crystal  space group  method  V/N [A^3/atom]
magnesium yttrium nitride MgY<sub>3</sub>N  Pm-3m, no. 221  MACE-MPA-0 (machine-learned potential)  23.2
La<sub>3</sub>N<sub>2</sub>S  C2/m, no. 12  DFT-PBEsol  20.1